Calculated properties

ωB97M-V//r²SCAN+rVV10 predicts that OH on Si(100)-(2×1) with each dimer atom capped by a single H (0.85 intact molecules per nm²) (remark: not checked against measurements; a bond of the surface opens) has an adsorption energy (negative if bound) of -2.54 eV.

harmonic transition-state theory on optB88-vdW//rev-vdW-DF2 predicts that the surface reaction CCC_ads → C2_ads + C_ads at the Al-terminated (110) surface of Al3Ta (remark: the same calculation in rev-vdW-DF2 missed its lab check on barriers; the surface itself rearranges) has a log10 of the forward rate constant in s⁻¹ (200 °C) of -17.1, a log10 of the forward rate constant in s⁻¹ (300 °C) of -11.8, a log10 of the forward rate constant in s⁻¹ (400 °C) of -8.1 and a log10 of the backward rate constant in s⁻¹ (300 °C, per site at unit coverages) of 6.0.

HSE06 ΔSCF on r²SCAN+rVV10 geometries gives a C atom (in C2H6Ga; bonded to 3 H and Ga; one of 2 alike) of the adsorbed product of the step O-H* + GaMe3 → O-GaMe2* + CH4 on SiO2(101) (α-cristobalite, single SiOH: 4.9 nm⁻²) (0.61 nm⁻² coverage) (remark: its lab check passed, but had no case like this; the product may have lower forms) a core-level C 1s binding energy (from the vacuum level of the adsorbate-free surface, calibrated to one measured line) of 289.27 eV.

r2SCAN gives an O atom (bonded to 1 In and 2 Ga at 1.85 to 2.12 Å) in InGaZnO4 quenched into the amorphous state at 270 K ps⁻¹ (defect-free, melt-quenched sample 2) (remark: such values missed their lab check; a learned potential made the glass) a quadrupole coupling C_Q of ¹⁷O of 5.55 MHz and a field-gradient asymmetry η of 0.73.

rev-vdW-DF2 gives CCHCHCHCHC(a) → CHCHCHC(a) + CHC(a) on the molybdenum (110) surface (remark: not checked against measurements) a reaction energy (each species adsorbed separately) of -0.89 eV.

r²SCAN-D4/SMD//B3LYP-D4 with no outer waters gives the aqueous conversion of [MnF2(H2O)4] (octahedral, sextet) to [MnF2(H2O)2] (tetrahedral, sextet) (balanced by liquid water) (remark: not checked against measurements) a standard Gibbs energy change at 25 °C of 5.5 kJ/mol.

r²SCAN+rVV10 gives an O dangling bond (backed by one Hf) near the interface of amorphous HfO2 on monolayer WSe2 (1.3 Å into the amorphous HfO2 from interface 1) (remark: one site in one model; one charge is only metastable; the same calculation in HSE06 missed its lab check) a transition level above valence band of monolayer WSe2 (+1/-1) of -0.13 eV and a transition level above valence band of monolayer WSe2 (0/-1) of -0.38 eV.

B3LYP-D4/C-PCM predicts that the aqueous cleavage of the Si-Si bond of Si(OSiH3)(SiH3)(OH)-SiH3 (a cluster model of silicon with oxygen) by HF (3 further explicit waters, etchant at 1 mol/L, associative path) (remark: this method missed its lab check) has a Gibbs energy rise at 25 °C (between the two points that set ωB97M-V's barrier) of 92.3 kJ/mol.

r2SCAN gives Ta (Im-3m) (in shear on (123) along [11-1], other stresses relaxed) a true shear stress (at 11.4% shear strain) of 4.63 GPa, a true shear stress (at 12.2% shear strain) of 4.69 GPa, a true shear stress (at 14% shear strain) of 5.39 GPa, a true shear stress (at 17.5% shear strain) of 7.43 GPa, a true shear stress (at 21% shear strain) of 9.21 GPa and a true shear stress (at 23% shear strain) of 9.61 GPa.

PBE0-D3(BJ)//ωB97X-D3(BJ) gives the gas-phase electron-impact dissociative ionization MnBr(CO)3 + e⁻ → Br⁺ + Mn(CO)3 + 2e⁻ (remark: not checked against measurements) a thermochemical threshold energy at 0 K of 15.12 eV.

r2SCAN predicts that Ta substituting for Co at the Σ11 (113)[1-10] symmetric tilt grain boundary in fluorite CoSi2 (one solute atom per 0.94 nm²) (remark: not checked against measurements; the host has moments that may be an artifact; the fracture surfaces are metastable) has a Rice-Wang change in the work of separation per solute atom (negative if embrittling) (solute at its most stable site on either fracture surface) of -0.84 eV, a change in the work of separation per area (solute at its most stable site on either fracture surface) of -0.14 J/m² and a free-surface segregation energy from a substitutional site in bulk CoSi2 (negative if bound) (solute at its most stable site on either fracture surface) of -2.60 eV.

r2SCAN gives interstitial O in Mo3Si (Pm-3n) (another low site, O next to 1 Si and 3 Mo, 1.25 Å from the nearest ideal Si site) a vibrational energy ħω of O in the fixed host (lowest of three modes) of 55 meV, a vibrational energy ħω of O in the fixed host (middle of three modes) of 55 meV and a vibrational energy ħω of O in the fixed host (highest of three modes) of 87 meV.

r²SCAN + transition-state theory with an assumed prefactor gives Re2Al (I4/mmm) (0.2 at.% Al-rich) (remark: this method missed its lab check on diffusion in compounds; the path's top is no true saddle, so the barrier is a little low; a lower path may exist) a Arrhenius activation energy at 300 °C of the net-transport (not tracer) diffusivity of whole formula units (in the basal plane) of 4.38 eV, a log10 of the net-transport (not tracer) diffusivity of whole formula units in cm²/s at 100 °C (in the basal plane) of -61.2, a log10 of the net-transport (not tracer) diffusivity of whole formula units in cm²/s at 300 °C (in the basal plane) of -40.6, a log10 of the net-transport (not tracer) diffusivity of whole formula units in cm²/s at 400 °C (in the basal plane) of -34.9, a prefactor of the net-transport (not tracer) diffusivity of whole formula units (in the basal plane) of 0.009 cm²/s and an activation volume of the net-transport (not tracer) diffusivity of whole formula units (in the basal plane) of 1.00 atomic volumes.

optB88-vdW//rev-vdW-DF2 gives the reaction Rh(hfac)* + H* → Rh* + Hhfac* on Rh(111) (Hhfac: hexafluoroacetylacetone (enol), hfac: hexafluoroacetylacetonate) (remark: this method puts whole depositions too far uphill) a reaction energy (each species adsorbed separately) of 0.20 eV.

r²SCAN+rVV10 predicts that a vacuum-separated ZrO2 (001) slab containing 6 cation planes and constructed from the non-centrosymmetric orthorhombic structure (space group Pca2_1) (polar axis along c, under -1.5% biaxial strain, clean surfaces labeled by the as-cut polarization) (remark: not checked against measurements; the film left that phase as it relaxed, and what it became depends on the search) has an excess energy per surface area (mean of both faces, relative to the equally strained crystal) of 1.747 J/m², an energy relative to the bulk monoclinic (P21/c) phase without strain of 528.2 meV per cation and a vacuum level at the polarization's positive face minus that at its negative face of 0.00 eV.

transition-state theory on r²SCAN+rVV10 (no better than guessing on published processes) predicts that the initial uptake of (tert-butyl)phosphine with no inhibitor on Cl-terminated Si(100)-(2×1) (one Cl per dimer atom) vs. a-SiO2 (4.1 OH/nm²) (precursor supplied at 10 Pa) (remark: this method missed its lab check on sticking probabilities; first steps on ideal surfaces, not a film's selectivity; one patch of a glass that a learned potential made; the limits are for a further step that takes 1 s or no time; the slab has a lower form; this approach missed its lab check on selectivity; uptake on Cl-terminated Si is rough; uptake on SiO2 may be too low) has a lower limit of log10 of the uptake rate on Cl-terminated Si over that on SiO2 (400 °C) of 6.6, a lower limit of log10 of the uptake rate on Cl-terminated Si over that on SiO2 (500 °C) of 5.8, a lower limit of log10 of the uptake rate on Cl-terminated Si over that on SiO2 (600 °C) of 5.1, a upper limit of log10 of the uptake rate on Cl-terminated Si over that on SiO2 (400 °C) of 8.6, a upper limit of log10 of the uptake rate on Cl-terminated Si over that on SiO2 (500 °C) of 7.4 and a upper limit of log10 of the uptake rate on Cl-terminated Si over that on SiO2 (600 °C) of 6.6.

DD-r²SCAN gives Ir on Al's site in alpha-Al2O3 (R-3c) (net spin 1 μB at charge -1 and 2 μB at charge -2) (remark: one charge is never the lowest (negative U); the spin is unsure) a mass-weighted displacement ΔQ between the charge states (-1/-2) of 2.98 amu^½ Å and a largest displacement of an atom between the charge states (-1/-2) of 0.17 Å.

B3LYP-D4/C-PCM predicts that the first intermediate in the aqueous cleavage of the Si-N bond of Si(NH2)(OH)2-NHSiH3 (a cluster model of silicon nitride) by HF with H3O⁺ (3 further explicit waters, etchant at 1 mol/L, its parts already together, associative path; at this point: adduct) has a Si-N distance (bond to the leaving group) of 1.717 Å, a Si-F distance (new bond) of 1.731 Å and an angle between the new bond and the bond to the leaving group of 91 degrees.

a mean-field microkinetic model on r²SCAN+rVV10//rev-vdW-DF2 (worse than guessing on published processes) predicts that thermal atomic layer deposition of CoSi from sequential pulses of cyclopentadienylcobalt dicarbonyl and SiH3N(CH3)2 on the Co/Si-terminated CoSi(100) surface (doses: 10 Pa for 2 s then 100 Pa for 10 s, with 5 s purges) (remark: this model missed its lab check; growth from the precursor alone may be false; the model has no sink for the precursor's carbon, so any that stays limits growth; the slab's lower magnetic state isn't used; no growth of CoSi, with solid C favoured; that may be false, as this functional puts deposition too far uphill; not yet steady) has a net Co growth per cycle (400 °C) of 0.00 atoms/nm² and a net Si growth per cycle (400 °C) of 0.00 atoms/nm².

RPBE//rev-vdW-DF2 gives the reaction Ru(C6H6)(chd)(g) + 5 CH3CH2OH(g) → Ru(s) + 5 CH3CHO(g) + 6 C2H4(g) (chd: 1,3-cyclohexadiene) (remark: this method missed its lab check, putting depositions too far uphill) an electronic reaction energy of 3.09 eV, a reaction free energy with each gas at 1 bar (200 °C) of -1.94 eV, a reaction free energy with each gas at 1 bar (300 °C) of -2.83 eV and a reaction free energy with each gas at 1 bar (400 °C) of -3.72 eV.

harmonic transition-state theory on RPBE//rev-vdW-DF2 gives the reaction SiH3SiH2SiH2* → SiH2SiH2* + SiH3* on Si/Ti-terminated C54-TiSi2(131) (axes a < b < c) (remark: a bond is so stretched that an adsorbate may be little more than its pieces; the path may not begin at the reactant's pose) a log10 of the forward rate constant in s⁻¹ (200 °C) of 7.4, a log10 of the forward rate constant in s⁻¹ (300 °C) of 8.4 and a log10 of the forward rate constant in s⁻¹ (400 °C) of 9.1.

r2SCAN gives an O atom (bonded to 2 Ga and 1 Zn; 3.04 Å from the defect) at an O vacancy holding two H (charge 0; as two H on metals; the missing O was bonded to 2 Ga and 1 Zn; nearest metals Ga at 1.7 Å, Zn at 1.9 Å, Ga at 2.9 Å, Zn at 3.4 Å and Zn at 3.6 Å) in amorphous gallium zinc oxide with an atomic Ga:Zn ratio of 1:5 (remark: such values missed their lab check; a learned potential made the glass; includes a lasting rearrangement of the glass) a quadrupole coupling C_Q of ¹⁷O of 5.90 MHz and a field-gradient asymmetry η of 0.37.

scalar-relativistic r²SCAN gives an isolated pair of neutral P and Te atoms (lowest electronic state found, relative to the separate atoms) (remark: not checked against measurements) an interaction energy (1.2 Å apart) of 61.56 eV, an interaction energy (1.3 Å apart) of 41.17 eV, an interaction energy (1.4 Å apart) of 26.59 eV, an interaction energy (1.5 Å apart) of 16.25 eV, an interaction energy (1.6 Å apart) of 9.056 eV and an interaction energy (1.8 Å apart) of 0.959 eV.

PBE0-D3(BJ)//ωB97X-D3(BJ) predicts that the gas-phase dissociative ionization e⁻ + AlH2(OiPr) → AlH2 + OiPr⁺ (rearranged) + 2 e⁻ (remark: not checked against measurements) has a thermochemical threshold energy at 0 K of 10.38 eV.

r2SCAN predicts that a Ga atom (bonded to 4 O; 3.38 Å from the defect) at an O vacancy holding two H (charge +2; as one H on metal and a hydroxyl; the missing O was bonded to 1 In and 2 Ga; nearest metals Ga at 1.7 Å, Ga at 2.2 Å, In at 2.4 Å, In at 3.2 Å and Ga at 3.4 Å) in amorphous indium gallium oxide with an atomic In:Ga ratio of 3:1 (remark: not checked against measurements; a learned potential made the glass; includes a lasting rearrangement of the glass; without the cell's charged background, about 0.2 eV higher per unit of positive charge; with the core hole its sign may differ) has an initial-state Ga 1s binding-energy shift (relative to its element's mean in the defect-free film) of -0.11 eV and an initial-state Ga 1s binding-energy shift (relative to the same atom without the defect) of 0.10 eV.

r2SCAN gives polar orthorhombic (Pca21) ZrO2 with Be on 3.12% of the cation sites and compensating vacancies on 1.56% of the O sites ((001) film at -2% biaxial strain, one quasi-random Zr31BeO63 cell, single domain, axis 1 the long one and 3 along the polarization as counted from fluorite) (remark: not checked against measurements) an elastic constant C44 of 80 GPa, an elastic constant C55 of 73 GPa and an elastic constant C66 of 125 GPa.

r²SCAN-D4/SMD//B3LYP-D4 predicts that the reaction of the silicon oxynitride model cluster Si(OSiH3)3-NHSiH3 with aqueous F⁻ to break the Si–N bond (3 additional explicit water molecules, 1 M etchant, associative mechanism) (remark: this method missed its lab check; ωB97M-V's Si-N barriers are far below those from measured etch rates) has a Gibbs energy barrier at 25 °C (largest rise from the reactants or any minimum reached first) of 71.5 kJ/mol and a log10 of the Eyring rate per bond in s⁻¹ (25 °C, 1 mol/L of etchant) of 0.3.

B2GP-PLYP-D3(BJ)//ωB97X-D3(BJ) gives the gas-phase dissociative ionization e⁻ + ZrF4(py) → ZrF3(py)⁺ + F + 2 e⁻ (py: pyridine) (remark: not checked against measurements) a thermochemical threshold energy at 0 K of 12.11 eV.

r²SCAN+rVV10 predicts that polar orthorhombic ZrO2 (space group 29) with a cation-site Sn fraction of 25% (zero external stress, one special quasi-random Zr24Sn8O64 cell, domain-wall-free switching with interchange of the spacer and polar layers) (remark: this method missed its lab check; real films switch at far lower fields) has an intrinsic coercive field from the path's steepest slope (forward) of 3.9 MV/cm and an intrinsic coercive field from the path's steepest slope (backward) of 5.4 MV/cm.

HISS predicts that hydrogen interstitial near the heterointerface of an amorphous HfO2 film on amorphous Al2O3 (0.8 Å inside a-Al2O3 from interface 2, coordinated by 1 O (q = +1) or 2 Hf (q = -1), EF = EV of a-HfO2, H2 molecule reference) (remark: one site in one model; the H stays a proton, with its electrons on the stack's own atoms; a charge may be bound only by the small cell; not checked against measurements) has a formation energy (charge 0) of 2.01 eV.

HISS gives interstitial H near the interface of amorphous Al2O3 on amorphous SiO2 (5.1 Å into the amorphous SiO2 from interface 1, bonded to 1 O at charge +1, bonded to 1 Si at charge -1, Fermi level at the VBM of amorphous Al2O3, against H2 molecules) (remark: one site in one model; not checked against measurements) a formation energy (charge 0) of 2.26 eV.

ωB97X-D3(BJ) gives gaseous Hf(CH2Ph)Cl3⁻ (doublet, rearranged, anion of: (benzyl)trichlorohafnium) a zero-point energy of 3.231 eV.